DFT results

With transition-state theory on HSE06-D3(BJ)//r²SCAN+rVV10, we obtain for trimethylgallium adsorbed on a full inhibitor layer of aniline (bound by aniline + OH* → C6H6N* + H2O; 4.2 per nm²) on amorphous HfO$_{2}$ film surface with an areal OH density of 6.7/nm² (cell footprint 1.19 nm²) (remark: not checked against measurements; one patch of a glass that a learned potential made; with estimated vibrations) an Arrhenius parameter E$_{a}$ of molecular desorption at 250 °C of 0.47 eV, a log10(k$_{des}$/s⁻¹) for molecular desorption at 150 °C of 10.5, a log10(k$_{des}$/s⁻¹) for molecular desorption at 250 °C of 11.6 and a log10(k$_{des}$/s⁻¹) for molecular desorption at 350 °C of 12.3.